Simulation summary

We ran DFT (PBEsol) on SrPdAs2O6 in R3m and found that its lowest optical phonon frequency at Γ (imaginary shown as negative) is 10.95 cm-1.
We ran DFT (PBEsol) on Zr2CoGe2 in C2/m and found that its electronic density of states near the Fermi level (within about 0.2 eV) is 0.615 states/eV per atom.
When Al4Si2SeS in I-42m is calculated with DFT (PBEsol), the atomic volume is 22 Å3/atom.
We ran HSE06 hybrid DFT on NaGaHfTe4 in Cm (remark: doubtful: it includes the strain energy of another functional's geometry) and found that its enthalpy of formation is -0.7 eV per atom.
When LiCo2Si in Fm-3m is calculated with RPA@PBEsol (remark: doubtful: it includes the strain energy of another functional's geometry), the enthalpy of formation is -0.3 eV per atom.
When tetragonal Cr4BC in I422 (+0.8% (001) biaxial strain) is calculated with MACE-MPA-0 (machine-learned potential), the strain-induced change in total energy is 2.457 meV atom⁻¹ and the mean in-plane stress σ∥ (positive = tensile) is 5.467 GPa.
When trigonal RbCaSbBr6 in P-31c is calculated with r2SCAN meta-GGA, the enthalpy of formation is -1.7 eV per atom.
We ran HSE06+D3 on monoclinic CH5NS2 in Pc (at a pressure of 4 GPa) and found that its atomic volume is 11 Å3/atom.
We ran HSE06 hybrid DFT on CsAg2TlSe2 in P-3m1 and found that its atomic volume is 30 Å3/atom.
When TiBi in Pm-3m is calculated with r2SCAN meta-GGA, the lattice parameter along the a axis is 3.510 Å, the mass per unit volume is 9.862 g/cm³, the ⟨dNN⟩ is 3.040 Å and the shortest interatomic distance involving Bi is 3.040 Å.
When full-Heusler ZrCo2Ga in Fm-3m is calculated with PBEsol+SOC, the magnetic moment is 0.2 μB/atom.
We ran HSE06 hybrid DFT on La3FeIn in Pm-3m and found that its electronic density of states near the Fermi level (within about 0.2 eV) is 0.733 states/eV per atom.